TPSS run on TiNbMo2 in P2/m finished: density of states within about 0.2 eV of the Fermi level = 1.120 states/eV per atom, mean Fermi velocity = 3.928 10⁵ m/s